DFT results

| Crystal | Symmetry | Functional | Calculated band gap [eV] |
|---|---|---|---|
| Ba2Nb6O15(TeO3)2 | C2/m, #12 | HSE06 hybrid DFT | 3.69 |
| TlPbSeCl | R3m, #160 | HSE06 hybrid DFT | 1.42 |
| TlAlCr2O8 | C2/m, #12 | r2SCAN meta-GGA | 2.61 |
| Ca3Cu6As5 | Pmmn | r2SCAN meta-GGA | 0.00 |
| Mn2CrVSe6 | R3, #146 | HSE06 hybrid DFT | 0.00 |
| RbAmO2(CO3) | P63/mmc, #194 | r2SCAN meta-GGA | 0.25 |
| BaSrH2Se | Cmcm, #63 | HSE06 hybrid DFT | 3.44 |
| KGe2Te4 | Cm | r2SCAN+rVV10 | 0.89 |